hydrogen impurity at the Σ5 (310)[001] symmetric tilt boundary in fcc rhodium (areal solute density 1.09 atoms/nm²) was studied in DFT (PBEsol) (remark: the same calculation in r2SCAN missed its lab check), where its impurity segregation energy at its preferred segregation site, relative to its preferred site in bulk rhodium (negative if bound) equals -0.34 eV.